Computed values

## amorphous InGaZnO4, O atom (bonded to 1 In, 1 Ga and 1 Zn; 3.69 Å from the defect) at an O vacancy (charge 0; the missing O was bonded to 1 In and 2 Ga; nearest metals Ga at 1.9 Å, In at 2.2 Å, Ga at 3.0 Å, In at 3.0 Å and Zn at 3.5 Å)
r2SCAN results
remark: such values missed their lab check; a learned potential made the glass; includes a lasting rearrangement of the glass
quadrupole coupling C_Q of ¹⁷O: 4.00 MHz
field-gradient asymmetry η: 0.67